| crystal | space group | experiment | theory | theoretical energy gap [eV] |
|---|---|---|---|---|
| calcium tin antimonide (Ca11SnSb9) | Iba2 | - | hybrid DFT (HSE06) | 0.00 |
| intermetallic Sr2Mg2Ag15 | R-3m | - | DFT (r2SCAN) | 0.00 |
| sodium lithium ruthenium oxide (NaLi3Ru2O6) | C2/m | - | DFT (r2SCAN) | 0.00 |
| CuInIBr3 | P1 | - | hybrid DFT (HSE06) | 2.55 |
| rubidium silver fluoride (Rb3AgF4) | Pmn2_1 | - | hybrid DFT (HSE06) | 4.27 |
| MnNp3N6 | Cmc21 | - | hybrid DFT (HSE06) | 0.21 |
| SrMg(CO3)2 | R-3 | - | hybrid DFT (HSE06) | 7.06 |
| scandium sesquiselenide (Sc2Se3) | P-31c | Sc2Se3 (Fddd): band gap = 2.13 eV | hybrid DFT (HSE06) | 1.80 |